Calculated properties

crystal, symmetry, system, functional, remark, result, experimental value
Mg6STe5, P3m1, -, DFT-PBEsol, -, index of refraction at 193 nm 1.715; extinction coefficient k at 193 nm 2.193; long-wavelength refractive index n∞ averaged over polarisation directions 2.331, -
Ta₂AgO₆, No. 2, in the unit cell of V₂AgO₆, DFT-PBEsol, -, index of refraction at 193 nm 2.363; extinction coefficient k at 193 nm 1.084, -
Pt5Al6, Immm, -, DFT-PBEsol, doubtful: two programs disagree under PBEsol, index of refraction at 193 nm 1.975, -
SnC6Si, Amm2, -, mBEEF, -, index of refraction at 193 nm 1.024; extinction coefficient k at 193 nm 0.938, -
PtPdNiGa, No. 47, -, DFT-PBEsol, doubtful: two programs disagree under PBEsol, index of refraction at 193 nm 1.653, -
MgHg₅SeTe₅, No. 156, -0.75% [1-100] uniaxial strain, DFT-PBEsol, -, index of refraction at 193 nm 1.311; extinction coefficient k at 193 nm 2.108, -
rock-salt zinc sulphide, -, -2.4% equibiaxial strain in (001), DFT (r2SCAN), -, index of refraction at 193 nm 1.837; extinction coefficient k at 193 nm 2.549, unstrained ZnS (phase not stated): refractive index = 2.356 (Ag-activated)
Pd₁₂AuSn₃, No. 123, -, DFT-PBEsol, doubtful: two programs disagree under PBEsol, index of refraction at 193 nm 1.429, -
In3B3N4As2, Amm2, -, rev-vdW-DF2, -, index of refraction at 193 nm 1.481; extinction coefficient k at 193 nm 1.777, -
PdHg₂Zn₂, No. 166, -, DFT-PBEsol, doubtful: two programs disagree under PBEsol, index of refraction at 193 nm 0.709; extinction coefficient k at 193 nm 1.594, -
MgPtGa, No. 187, -, DFT-PBEsol, doubtful: two programs disagree under PBEsol, index of refraction at 193 nm 1.398, -